CaPtPdAl₂ (space group #129), neutral Al vacancy defect (5-fold site), 30-site supercell, all Δμ = 0 relative to the elemental phases / DFT (r2SCAN) / formation energy 1.9 eV
Ti₃Se (space group #1), substitutional Te impurity at the Se site, substituted fraction x = 1/8 / r2SCAN+D3(BJ)-ATM / density of states within about 0.4 eV of the Fermi level 0.771 states/eV per atom